We ran r2SCAN meta-GGA on monoclinic Ca1 O6 Si2 Zn1 (C2/c) and found that its convex hull distance ΔE_hull is 33 meV atom⁻¹, its cohesive energy (E_coh) is 5.84 eV/atom and its ρ_calc is 3.44 g/cm³.
When rhombohedral Ca1 Ga4 Pd1 Rh2 (R-3m) is calculated with r2SCAN meta-GGA, the absorption cross section per unit volume of a small sphere in water from 400 to 700 nm is 24 μm²/μm³ and the absorption cross section per unit volume of a small sphere in water from 700 to 1350 nm is 5.0 μm²/μm³.
We ran r2SCAN meta-GGA on tetragonal In3 Pd1 Y4 (P4/mmm) and found that its Y 4d electron count per atom (filled states) is 2.0, its centre of gravity of the occupied Y 4d states with respect to the Fermi energy is -2.09 eV, its Pd 4d electron count per atom (filled states) is 9.3, its centre of gravity of the occupied Pd 4d states with respect to the Fermi energy is -3.42 eV, its In 5s electron count per atom (filled states) is 1.2 and its centre of gravity of the occupied In 5s states with respect to the Fermi energy is -5.84 eV.
When YbAg2 (I4/mmm) is calculated with r2SCAN meta-GGA, the formation enthalpy is -0.3 eV/atom.
When tetragonal Au2 Ca1 Ge2 (I4/mmm) is calculated with r2SCAN meta-GGA, the average atomic basin volume of calcium from Bader analysis is 14.3 Å3, the average atomic basin volume of gold from Bader analysis is 26.2 Å3 and the average atomic basin volume of germanium from Bader analysis is 18.7 Å3.
We ran r2SCAN+rVV10 on monoclinic C4H13Cl2N5O2 (C2/c) and found that its first-neighbor distance r(H–O) is 0.98 Å, its first-neighbor distance r(H–N) is 1.01 Å, its first-neighbor distance r(C–H) is 1.08 Å, its first-neighbor distance r(C–N) is 1.31 Å and its first-neighbor distance r(H–Cl) is 2.07 Å.
When tetragonal Ba2 H5 Ir1 (I4mm) is calculated with r2SCAN meta-GGA, the formation enthalpy is -0.7 eV/atom.
We ran r2SCAN meta-GGA on monoclinic Ba1 Cs2 Nb2 O7 (C2/m) and found that its calculated E_g^dir is 2.92 eV.
We ran r2SCAN+rVV10 on the 237Np Mössbauer spectrum of rhombohedral Cs4 Np3 Se8 Th1 (R-3m) and found that its Np isomer shift relative to NpAl2 is 25 mm/s.
When orthorhombic ordered Cs2AgSb0.5P0.5 (Amm2) is calculated with r2SCAN+rVV10, the first-neighbor distance r(Ag–P) is 2.43 Å, the first-neighbor distance r(Ag–Sb) is 2.69 Å, the first-neighbor distance r(Cs–P) is 3.68 Å and the first-neighbor distance r(Cs–Ag) is 3.70 Å.
When Nb5Ru10ZnB4 (P4/m) is calculated with r2SCAN meta-GGA, the average atomic basin volume of niobium from Bader analysis is 12.7 Å3, the average atomic basin volume of ruthenium from Bader analysis is 15.7 Å3, the average atomic basin volume of zinc from Bader analysis is 11.1 Å3 and the average atomic basin volume of boron from Bader analysis is 7.2 Å3.
We ran HSE06 hybrid DFT on monoclinic Cs2 Se3 Th1 (C2/m) and found that its calculated E_g^dir is 3.48 eV, its bandgap calculated with spin–orbit coupling (SOC) is 3.23 eV and its calculated min. direct gap (incl. SOC) is 3.42 eV.